DFT results

crystal  space group  case  functional  remark  result  observed
TiHfS2Se2  -  sheet  DFT (PBE)  doubtful  ionization potential (IP) 5.65 eV  -
Ga2InAlSb4  No. 115  -1.5% isotropic strain within the (100) plane  PET-MAD-S 1.6 (machine-learned potential)  -  strain-induced change in total energy 4.310 meV atom⁻¹; avg. in-plane stress (+ = tension) -1.523 GPa  -
BaH2GeO4  I-42d  -  DFT (PBEsol)  doubtful  directionally averaged hole effective mass (harmonic mean) 4.128 m_0  -
Al2GaCoO6  No. 146  -  PBE+U  -  maximum local spin moment 0.000 Bohr magnetons  -
Pt2FeMn  No. 47  -  DFT (PBEsol)  -  formation energy -0.31 eV/atom  -
CrMo2Hf  No. 10  -  DFT (PBEsol)  -  lowest zone-centre optic mode frequency (negative when imaginary) 144.9 cm-1  -
BiSnCuPd  No. 156  -  DFT (PBEsol)  -  volume 20.3 A^3/atom  -
Sn2Ti2S7Se  No. 156  -1.6% [1-100] uniaxial strain  PET-OMat-S+D3(BJ) (machine-learned potential)  -  strain-induced change in total energy 1.988 meV atom⁻¹; uniaxial stress σ (positive in tension) -1.891 GPa  -
SnZrSr2O6  No. 225  -  DFT (PBE)  -  theoretical minimum direct band gap 4.228 eV  -
BiCs2SbO4  No. 1  -  DFT (PBEsol)  -  me* 0.92 m_0  -
AgLiCl2  No. 141  -  PET-MAD-S 1.6 (machine-learned potential)  -  formation energy -1.35 eV/atom  -
Ga2In6Te7S  No. 38  -1% [100] uniaxial strain  DFT (PBE)  -  volume 31.6 A^3/atom  -
beta-SiC  -  +2% isotropic strain within the (111) plane  DFT (PBEsol)  -  unit cell dimension a 4.408 Å; ρ_calc 3.110 g/cm^3; average distance from each atom to its closest neighbor 1.890 Å; distance from carbon to the closest atom in its first coordination shell 1.890 Å; longest center-to-vertex distance in the C coordination polyhedron 1.915 Å; (111) out-of-plane strain -0.416 %  unstrained SiC (3C, F-43m): a = 4.36 Å (298 K); unstrained SiC (β, F-43m): density 3.16 g/cm³
zinc-blende GaN  No. 216  using the AlN cell parameters  DFT (PBEsol)  -  static k value 9.3  unstrained GaN (zincblende, F-43m): static permittivity 9.3
A-type La2O3  -  -1% [0001] uniaxial strain  PBE+D3(BJ)  doubtful  me* 1.49 m_0  -
rock-salt CdTe  Fm-3m  -0.5% biaxial strain in the (001) plane  DFT-LDA  -  average Fermi velocity 5.714 10⁵ m/s  -